According to LDA, an untwisted (0°) bilayer of MgCl₂ atop ZrS₂ with the bottom-to-top stacking sequence AbC BcA (atomic planes listed from the bottom, A/B/C for anions, layers strained to share one in-plane unit cell) (remark: not checked against measurements) has an E − E(AbC AbC) of 12.73 meV per unit cell, a vertical separation between the closest atomic planes of neighboring layers of 3.000 angstrom, an out-of-plane potential difference (top minus bottom, in vacuum) of 71.3 mV, a frequency of the shearing vibration between rigid layers of 15.4 1/cm and a rigid-layer compressional mode frequency of 41.2 1/cm.
According to rev-vdW-DF2, C₂H₅ adsorbate on Ru(0001) predosed with 1.3 cod per square nanometre (1.59 nm² cell, cod: 1,5-cyclooctadiene) has a net atoms-in-molecules (AIM) charge of the adsorbate of -0.30 e, a Δφ on adsorption of -0.13 eV and a highest harmonic vibrational frequency of the adsorbate of 2987 1/cm.
At the r2SCAN with half a core hole level, an O atom (neighbours Ga at 1.98 Å (which has 5 O), In at 2.08 Å (5 O), In at 2.24 Å (6 O), Zn at 2.30 Å (5 O)) in low-density amorphous InGaZnO₄ (5.53 g/cm³) (pristine, quenched model 7, 1 eV broadening, energies calibrated against the measured ZnO peak) (remark: not checked against measurements; a learned potential made the glass) shows an O K-edge peak absorption cross section (single peak) of 1.28 Mb.
According to r2SCAN, an Ag-atom interstitial in amorphous SiCN:H film material with hydrogen concentration of 39 at.% (averaged over the lowest-energy site in each cell) (remark: not checked against measurements; the glass is a bond-switching model) has a (+/−) charge transition level above the VBM of 1.84 eV.
According to DD-r2SCAN, the complex formed by antimony on a lattice site and selenium on a lattice site (Sb_Si–Se_Si) in Si-I (lowest-energy configuration for each charge state) has a V_rel (q = 0) of 15.2 Å^3, a dE_f/dε for biaxial strain in the (001) plane, tension positive, q = 0 of -119 meV/%, a strain derivative of the defect formation energy for uniaxial stress along [110] (tensile strain positive), charge state 0, minimum over defect orientations of -84 meV/% and a rate of change of the formation energy with uniaxial-stress tensile strain along [110], q = 0, highest value over orientations of -28 meV/%.
At the r2SCAN level, interstitial P in MoSi2 (I4/mmm) (most stable site, P next to 4 Si and 4 Mo) shows a minimum P-Si distance of 2.18 angstrom, a minimum P-Mo distance of 2.51 angstrom and a distance from P to the nearest ideal Si lattice site of 1.73 angstrom.
According to r2SCAN, the complex formed by an aluminum-for-zirconium substitution and a silicon-for-zirconium substitution (Al_Zr–Si_Zr) in baddeleyite (ZrO₂) (lowest-energy configuration for each charge state) (remark: not checked against measurements) has a relaxation volume at charge -1, Fermi level at the top of the valence band of -3.3 Å^3, a trace of the relaxation volume tensor for q = -1, EF at the CBM of -3.4 Å^3, a formation energy shift per percent of tensile biaxial (001) strain, q = -1, at EF = EV of 304 meV/% and a ∂E_form/∂ε for [100] uniaxial loading with free lateral relaxation, tensile strain positive, charge -1, Fermi energy at the VBM of 55 meV/%.
At the r2SCAN+rVV10 level, the band of the Hf-O stretch of OH bonded to Hf (one mode per cell) at the reacting site after the step O-H* + O-Hf(OH)3* → (O)2Hf(OH)2* + H2O (earlier: HfCl4 binds at O-H and loses Cl as HCl, then H2O replaces the grafted group's Cl with OH, releasing HCl (three times)) on hydroxyl-terminated monoclinic HfO₂(1̄11) with 2.3 terminal and 2.3 bridged OH per nm² (1.3 nm² supercell) (remark: such values missed their lab check in r2SCAN+rVV10; the product may have lower forms) shows an ω_harm of 691 1/cm and an ω_harm (D in place of H) of 668 1/cm.
According to B2GP-PLYP-D3(BJ)//ωB97X-D3(BJ), the gas-phase dissociation MgH(NEt2) → Mg(NEt2) + H (remark: not checked against measurements) has a dissociation energy at 0 K of 2.92 eV.
According to HSE06, H_i near the SiO₂/GaN(11̄00) interface (4.6 Å deep in the amorphous SiO₂ measured from interface #1, number of bonds: 1 to O for charge +1 e, 1 to Si for charge -1 e) (remark: one site in one model; one charge is only metastable; its depth differs with its charge; this method missed its lab check; includes rebonding) has a ΔQ between the relaxed geometries of charge states +1 and 0 of 4.4 amu^½ Å.
At the r2SCAN+rVV10 level, the reaction O-W(NtBu)2(NMe2)* + OH → O-W(NtBu)2(OH)* + NMe2 (ligand's substitution by a radical; following O-H* + W(NtBu)2(NMe2)2 → O-W(NtBu)2(NMe2)* + HNMe2; the grafted W is bonded to one O of the surface) on α-cristobalite SiO2(101) with 4.9 single silanols per nm² (1.63 nm² cell) (remark: not checked against measurements; the surface has already gained unpaired spins) shows an adsorption energy of the reactant before it reacts (negative values mean binding) of -2.00 eV.
At the r2SCAN level, an O atom (bonded to 3 In and 1 Zn; 3.91 Å from the defect) at interstitial H (charge -1; as H on metal; nearest metals In at 1.9 Å, In at 2.1 Å, Ga at 2.3 Å, Ga at 2.6 Å and In at 2.8 Å) in amorphous In-Ga-Zn oxide (In:Ga:Zn = 10:1:1) (remark: such values missed their lab check; a learned potential made the glass; usually not the lowest form at this charge) shows a nuclear quadrupole coupling constant C_Q of ¹⁷O of -2.59 MHz and a ηQ of 0.79.